Calculated properties

compound; system; theory; maximum retarding force on the recoiling AlF fragment [eV/Å]; upward displacement of the AlF at maximum restoring force [angstrom]; emission angle θ with respect to the surface normal as the AlF comes clear [°]; lateral center-of-mass kinetic energy of AlF upon detachment from the surface [eV]; rotational and vibrational kinetic energy of AlF on leaving the surface [eV]; kinetic energy of the substrate when the AlF group clears the surface [eV]
AlN(0001) with an F to top-Al ratio of 3:4; recoil ejection of AlF from the surface, one run with AlF recoiling as a unit at an initial 13.59 eV along the outward normal, bound to the surface by 3 Al–N bonds, its Al starting 1.67 Å below the uppermost atom, 1.00 nm² supercell at 0 K; r2SCAN molecular dynamics; 6.77; 1.12; 12; 0.05; 0.03; 2.37